DFT results

r2SCAN gives the (10-10) Hf3RhCo2Al3 surface (space group P-62m, #189) (17.8 Å film) a mean distance to the nearest neighbour of 2.542 Å, a distance between the film's outermost nuclei of 16.55 Å and a shortest distance between two atoms of 2.460 Å.

r2SCAN predicts that the (110) Ru2AuAl3 surface (space group P4/mmm, #123) (6.5 Å film) has a mean distance to the nearest neighbour of 2.559 Å, a distance between the film's outermost nuclei of 4.582 Å and a shortest distance between two atoms of 2.491 Å.

PBEsol predicts that a thin (10-11)-oriented layer of Ta7Cr6 (about 8 Å thick, with W for the outermost Cr) has a mean distance to the nearest neighbour of 2.514 Å, a height between the outermost atoms of 7.802 Å and a distance from a replaced site to the nearest atom of the rest of the film of 2.604 Å.

PBEsol predicts that the (110) MnFe4Ni5 surface (space group P4/m, #83) (15.6 Å film) has a mean distance to the nearest neighbour of 2.428 Å, a distance between the film's outermost nuclei of 14.71 Å and a shortest distance between two atoms of 2.347 Å.

r2SCAN predicts that the (100) LuCoO3 perovskite surface (5.4 Å film) has a mean distance to the nearest neighbour of 1.909 Å, a distance between the film's outermost nuclei of 4.612 Å and a shortest distance between two atoms of 1.838 Å.

PBEsol gives a (110) film of FeCoZn (about 10 Å thick, with Ni for the outermost Co) a mean distance to the nearest neighbour of 2.361 Å, a height between the outermost atoms of 8.425 Å and a distance from a replaced site to the nearest atom of the rest of the film of 2.335 Å.

r2SCAN predicts that the (001) HfZr2C3 surface (space group I4/mmm, #139) (13.9 Å film) has a mean distance to the nearest neighbour of 2.289 Å, a distance between the film's outermost nuclei of 11.65 Å and a shortest distance between two atoms of 2.234 Å.

r2SCAN predicts that the (001) HfTaGe surface (space group I4/mmm, #139) (14.6 Å film) has a mean distance to the nearest neighbour of 2.746 Å, a distance between the film's outermost nuclei of 11.98 Å and a shortest distance between two atoms of 2.726 Å.

r2SCAN gives In3Al2PN3As (space group Pm, #6) a mean distance to the nearest neighbour of 2.126 Å, a mean distance from N to its nearest neighbour of 2.001 Å and a mean distance from P to its nearest neighbour of 2.329 Å.

HSE06 gives the (110) surface of BaZrF6 (space group Cmme) (15.8 Å film) a mean distance to the nearest neighbour of 2.137 Å, a distance between the film's outermost nuclei of 15.09 Å and a shortest distance between two atoms of 2.009 Å.

PBEsol predicts that the (11-20) surface of PdNiF2 (space group R-3m) (7.1 Å film) has a mean distance to the nearest neighbour of 2.055 Å, a distance between the film's outermost nuclei of 5.794 Å and a shortest distance between two atoms of 1.885 Å.

PBEsol predicts that the (010) CaAuBiSe3 surface (space group P2_1/m, #11) (8.1 Å film) has a mean distance to the nearest neighbour of 2.639 Å, a distance between the film's outermost nuclei of 7.488 Å and a shortest distance between two atoms of 2.468 Å.